{"compound": "α-cristobalite SiO2(101) with 4.9 single silanols per nm²", "system": "band of the Hf-O stretch of O bonded to C and Hf (mixed with the Hf-C stretch of CH3 bonded to Hf; one mode per cell) at the reacting site after the step O-H* + Hf(MeCp)2Me(OMe) → O-Hf(MeCp)Me(OMe)* + MeCpH, 1.6 nm² cell", "method": "DFT (PBEsol)", "remark": "not checked against measurements; the product may have lower forms", "out-of-plane IR intensity per cell [km/mol]": 5.1}